crystal, space group, system, theory, remark, result, lab value
AlIr2W, P4/mmm, "(1 1 0) facet, film thickness 4.0 Å", r2SCAN, -, work function Φ 4.9 eV, -
La3Y2ScO9, Cm, -, HSE06, -, computed maximum bandgap in the neighbourhood of the Fermi energy 5.281 eV; computed ε(lowest unoccupied) − ε(highest occupied) 5.281 eV, -
Cu2PtC6N8H6, P-3m1, "neutral missing copper atom (v_{Cu}), 69-atom supercell, referenced to the pure elements", r2SCAN, doubtful: it includes the strain energy of another functional's geometry, formation energy 2.3 eV, -
In3Se2S2, C2/m, "(0 1 0) facet, film thickness 9.6 Å", HSE06, doubtful: it includes the strain energy of another functional's geometry, surface energy σ 0.3 J/m^2, -
Ti3Zr2N5, Immm, "(0 1 0) facet, film thickness 6.6 Å", r2SCAN, -, computed electronic band gap 0.0 eV, -
ZrCuAl, P-6m2, "(11-20) surface, 6.3 Å film", WC, -, computed electronic band gap 0.0 eV, -
CoZrHfSi2, I-4m2, "(1 0 0) facet, film thickness 5.7 Å", PBEsol, -, surface energy σ 1.8 J/m^2, -
Ru5Si3, P63/mcm, "neutral H interstitial, 32-atom cell", r2SCAN+SOC, -, D(E) averaged from about 0.4 eV below to about 0.4 eV above E_F 0.657 states/eV per atom, -
LuSF, R-3m, "(11-20) surface, 5.8 Å film", r2SCAN, -, surface energy σ 1.0 J/m^2, -
orthorhombic VInO4, -, "substitutional zinc impurity at the vanadium site (Zn_{V}), 1 in every 6 substituted", SOGGA, -, total magnetic moment per cell 3.001 μB; largest on-site spin moment 0.763 μB, -
Nb12Se3S, Fm-3, -, r2SCAN, -, E_form -0.2 eV atom⁻¹, -
BiSn2SbSe4S, Cm, -, r2SCAN-L, doubtful: it includes the strain energy of another functional's geometry, E_form -0.3 eV atom⁻¹, -
NiTaTe2, Pmna, "nanosheet, 2-layer", vdW-DF-C09, -, D(E) averaged from about 0.2 eV below to about 0.2 eV above E_F 0.494 states/eV per atom, -
IrAgCs2Cl6, Fm-3m, "(1 1 0) facet, film thickness 7.1 Å", HSE06, -, computed electronic band gap 2.2 eV, -
A15 AuTa3, -, -, SOGGA11, -, D(E) averaged from about 0.4 eV below to about 0.4 eV above E_F 1.093 states/eV per atom, -
Rh3MnTi4, P4/mmm, -, r2SCAN, -, D(E) averaged from about 0.2 eV below to about 0.2 eV above E_F 0.846 states/eV per atom, -
Ti2CoNiSi2, Pmc21, "(010) surface, 13.8 Å film", r2SCAN+rVV10, -, work function Φ 3.8 eV, -
Hf3N4, R-3m, "(10-11) facet, film thickness 14.6 Å", optB88-vdW, -, conduction band minimum below the vacuum level 4.3 eV, -
In8PAs3Sb4, Pmm2, -, LAK, doubtful: it includes the strain energy of another functional's geometry, E_form -0.3 eV atom⁻¹, -
AlGa7P6As2, Cmm2, "substitutional silicon impurity at the arsenic site (Si_{As}), 1 in every 4 substituted", PBEsol, doubtful, total magnetic moment per cell 0.257 μB; largest on-site spin moment 0.054 μB, -
ScY3O6, R-3, "substitutional tantalum impurity at the scandium site (Ta_{Sc}) (site 2 of 2), 1 in every 4 substituted", r2SCAN, -, ΔE_sub 5.1 eV, -
Al4Ag8Y, C2/m, "substitutional indium impurity at the aluminum site (In_{Al}), 1 in every 8 substituted", HSE06, -, D(E) averaged from about 0.4 eV below to about 0.4 eV above E_F 0.286 states/eV per atom, -
ScY2La3O6, C2/m, -, MACE-MPA-0 (machine-learned potential), -, polycrystalline shear modulus in the Voigt-Reuss-Hill approximation 42.98 GPa; Hill Young's modulus E_H 112.3 GPa; highest Gamma-point phonon wavenumber of the calculated cell 554.2 cm⁻¹; mixing energy relative to LaYO2 and LaScO2 in the R-3m structure 14.54 meV/atom; Poisson's ratio (Voigt–Reuss–Hill average) 0.307; longitudinal wave speed c_L in a polycrystal 5.612 km s⁻¹, -
In4RhIr3, I4/mmm, "(1 0 0) facet, film thickness 4.6 Å", MACE-MPA-0 (machine-learned potential), -, surface energy σ 1.3 J/m^2, -
CuPdCs2Cl6, I4/mmm, "neutral cesium interstitial (Cs_{i}), 30 atoms/cell", HSE06, -, D(E) averaged from about 0.4 eV below to about 0.4 eV above E_F 0.101 states/eV per atom, -
cubic pyrochlore Nb2Ca2O7, -, "substitutional tin impurity at the niobium site (Sn_{Nb}), 1 in every 8 substituted", HSE06, doubtful: it includes the strain energy of another functional's geometry, ΔE_sub 5.7 eV, -
MgMo4Ir5, P4/mmm, "neutral Mg vacancy, 40-atom cell", PBEsol, -, D(E) averaged from about 0.4 eV below to about 0.4 eV above E_F 0.709 states/eV per atom, -
Ir4In2CaGe4, I-42m, -, PET-OMAD-S (machine-learned potential), -, bulk modulus 145 GPa, -
NiCo2Fe5, I4/mmm, "neutral iron-on-nickel antisite defect (Fe_{Ni}), 32 atoms/cell", PBEsol, -, D(E) averaged from about 0.4 eV below to about 0.4 eV above E_F 0.820 states/eV per atom; degree of spin polarisation around E_F -41.95 %; total magnetic moment per cell 70.56 μB; largest on-site spin moment 2.699 μB, -
AlIr2TiY, I-4m2, -, SOGGA, -, V/N 18 Å3/atom, -
TaHfC2, P4/nmm, "(1 0 0) facet, film thickness 8.0 Å", PBEsol, -, mean nearest-neighbor separation 2.165 angstrom; extent of the slab's atomic coordinates along the surface normal 6.454 angstrom; shortest interatomic distance d_min 2.098 angstrom, -
α-Rb2Te, Pnma, "(001) surface, 10.9 Å film", r2SCAN, -, valence band maximum below the vacuum level 3.2 eV, Rb2Te (phase not stated): ionisation energy = 3.7 eV (photoemission threshold)